DFT results

crystal	symmetry	case	functional	remark	result
SiO2(101) (α-cristobalite, 4.9 Si–CH3 nm⁻²)	-	C atom (in C4F6; bonded to 2 F and C, and to C of the surface) of reacted hexafluorobutadiene (turned into C5H3F6 (with CH3 from the slab, on Si)), coverage 0.61 × 10¹⁴ cm⁻²	r²SCAN+rVV10	other products may be lower	smallest bonded C–F distance 1.37 Å; length of the longest carbon–fluorine bond 1.38 Å; interatomic distance between bonded C atoms 1.54 Å; d(C–C) to the surface 1.50 Å; vertical position with respect to the top non-H surface atom prior to adsorption 0.6 Å
Hf1 O4 Si1	I41/amd	Zn incorporated on the Hf sublattice (ZnHf)	r2SCAN	this charge state isn't settled	Bader charge of the Zn atom in charge state +1 1.47 e
CH2 on hydroxylated anatase TiO2(001) with 4.7 terminal OH per nm²	-	undissociated, 0.78 molecules/nm²	ωB97M-V//r²SCAN+rVV10	not checked against measurements; the real surface's reconstruction is left out; at best metastable, as a reacted form is lower in r2SCAN+rVV10	ΔE_ads (negative means binding) -2.66 eV
H2 on H-precovered Ru(0001) (13.8 H/nm²)	-	cell cross-section 1.02 nm^2	r²SCAN+rVV10//rev-vdW-DF2	the same calculation in rev-vdW-DF2 missed its lab check on clean surfaces	binding energy to the surface (negative if bound) -0.39 eV
monoclinic HfO2	-	N incorporated on the O sublattice (NO), charge 0, spin 1/2, on the O site with 3 Hf at a mean 2.08 Å, about C1 symmetry, nucleus: O with 3 Hf at 2.03 to 2.15 Å, 2.78 Å from the atom with the most spin	r²SCAN on HSE06 geometries	this charge is never the stable one	¹⁷O quadrupolar coupling constant CQ 0.81 MHz; integrated spin magnetization in the atom's Voronoi volume 0.036 electrons
zinc-blende GeSi	-	Ca incorporated on the Si sublattice (CaSi)	HSE06	-	nearest-neighbour distance dNN of Ca (neighbour: Ge), charge +1 2.73 Å; distance of the Ca atom from the lattice site, charge +1 1.18 Å; nearest-neighbour distance dNN of Ca (neighbour: Ge), charge 0 2.70 Å; distance of the Ca atom from the lattice site, charge 0 1.14 Å; nearest-neighbour distance dNN of Ca (neighbour: Ge), charge -1 2.72 Å; distance of the Ca atom from the lattice site, charge -1 1.12 Å
amorphous InGaZnO4 (cooled at 270 K/ps)	-	In atom (bonded to 5 O; 3.50 Å from the defect) at interstitial H (charge -1; as H on metal; nearest metals Ga at 1.8 Å, Zn at 1.8 Å, Zn at 2.0 Å, Ga at 2.7 Å and In at 3.5 Å)	LAK on r²SCAN geometries	such values missed their lab check, which had only other elements; a learned potential made the glass; usually not the lowest form at this charge	¹¹⁵In quadrupole coupling C_Q (eQV_zz/h) 152 MHz
single Ru-for-Cu substitution in the uppermost atomic plane of Cu(111)	-	-	RPBE on rescaled rev-vdW-DF2 geometries	the same calculation in rev-vdW-DF2 missed its lab check on pure metals	substitution energy E_sub (Ru on the Cu site, elemental solid reference states) 1.34 eV; energy change on moving the impurity to this site from an equivalent site 4.1 Å below the surface 0.41 eV
a-Si3N4 with an areal density of 4.3 per nm² for NH2 and 4.3 per nm² for NH	-	reaction N-H* + benzaldehyde → N-(benzaldehyde·H)*, 1.16 nm² supercell, gas pressure 10 Pa	transition-state theory on rev-vdW-DF2//r²SCAN+rVV10	this method missed its lab check on sticking probabilities; its edge-sharing tetrahedra may be unusually reactive; one patch of a glass that a learned potential made; the slab has a lower form	Arrhenius activation energy of the surface reaction starting from the adsorbed state at 250 °C 0.91 eV; lg(k/s⁻¹) for the reaction starting from the adsorbed state, 250 °C 1.1; common logarithm of the rate coefficient for the reverse process (per second) at 250 °C 1.9; log10 of the site-normalized forward reaction rate in s⁻¹ at 250 °C, treating the reaction as irreversible -5.8
hydroxylated alpha-Al2O3 (0001) carrying 15.3 × 10¹⁴ bridging OH/cm²	-	band of the O-H stretch of weakly hydrogen-bonded OH bonded to two Al (the higher in wavenumber of 2 such; 2 modes per cell) at the reacting site after the step O-H* + MoOCl4 → O-MoOCl3* + HCl, supercell cross-section 1.4 nm²	r²SCAN+rVV10	the product may have lower forms	average length of the stretching bonds 0.965 Å; Cartesian force constant of the bonded pair projected onto the bond axis 47.0 eV/Å²; H···Cl hydrogen-bond length 2.29 Å
H loss from adsorbed C2H2 to give CHC* and H* on Al/Ni-terminated NiAl(110) with 12.8 atoms/nm² of predeposited Al	-	cell cross-section 0.94 nm^2	r²SCAN+rVV10//rev-vdW-DF2	the same calculation in rev-vdW-DF2 missed its lab check on clean surfaces' barriers; the barrier may be too high, as the path starts above the reactants' lowest state	forward activation barrier from the adsorbed reactant 1.64 eV; ETS relative to the gas-phase reactant -0.56 eV; TS energy shift, covered minus clean surface, gas-referenced 0.40 eV
cubic diamond (C)	-	Au at a substitutional site (AuC), defect density 1e20 cm-3, -1 charge state, 2 unpaired spins, electron-phonon scattering not included	r²SCAN + T-matrix and Boltzmann transport	this method missed its lab check on dopants that give free carriers; leaves out scattering by the defect's spin or reorientation; rough, as its spin state depends on the k-points	lattice thermal conductivity κL at 300 K in the mass-only approximation for defect scattering 491 W/m-K; κ_lat at 300 K with the defect modeled as a pure force-constant perturbation 389 W/m-K